A Ti atom (bonded to 1 O at 1.80 Å and 4 N at 1.98 to 2.28 Å; 2.3 Å from the defect's centre; in the electrode's outer plane) at an N vacancy (in the electrode's outer plane) in a stack of a-Ta2O5 between two TiN(001) contacts (5.2 extra O/nm²) was studied in LAK ΔSCF on r²SCAN geometries (remark: atoms' shifts narrowly missed their lab check; one small model of the interface), where its core-level Ti 2p3/2 binding energy (from the Fermi level, calibrated to one measured line) equals 455.76 eV and its core-level Ti 2p binding-energy shift (relative to the mean line inside the electrode without the defect) equals 0.84 eV.
A surface Ti atom (bonded to 8 Si, and to Br of the adsorbate; 0.1 Å above the adsorbate-free surface's top heavy atom; one of 2 alike) beside reacted Br2 (split into 2 × Br (on Ti)) on bare, unpassivated (001) surface of the C54 polymorph of TiSi2 (at a coverage of 0.64/nm²) was studied in PBEsol ΔSCF on r²SCAN+rVV10 geometries (remark: its lab check passed, but had no case like this; the thin slab distorts; the surface is metastable, as it has a lower form; its calibration, in a metal, may not carry over; other products may be lower), where its core-level Ti 2p3/2 binding energy (from the Fermi level, calibrated to one measured line) equals 454.18 eV.